Simulation summary

SnGeS2 in Cm by DFT (LDA) -> volume per atom 20.7 Å^3/atom